Computed values

When an N dangling bond (backed by three Si) with added H near the interface of Si3N4 on Si(111) (a-Si3N4 side of interface 1, d = 5.1 Å) is calculated with DFT-r2SCAN (remark: one site in one model; a lower structure may be missing; not checked against measurements), the hydrogen binding energy referenced to the free atom for a Fermi level at the silicon valence band edge (positive when bound) is 3.18 eV, the binding energy E_b with respect to a free H atom (E_F at Si mid-gap, E_b > 0 if bound) is 2.80 eV and the energy gained on binding a free hydrogen atom when the Fermi level lies at the conduction band minimum of silicon is 2.42 eV.
We ran HISS on substitutional silicon (Si_Ga) with additional hydrogen near the a-Al2O3/a-InGaZnO4 heterointerface (a-InGaZnO4 side of interface 1, d = 2.1 Å) (remark: one site in one model; not checked against measurements) and found that its detachment energy of hydrogen as a free atom when the Fermi level lies at the valence band edge of amorphous InGaZnO4 is 6.72 eV, its binding energy of H relative to a free H atom (positive if bound), Fermi level at midgap of amorphous InGaZnO4 is 4.94 eV and its energy released on binding a free H atom, with the Fermi level at the conduction-band minimum of amorphous InGaZnO4 is 3.17 eV.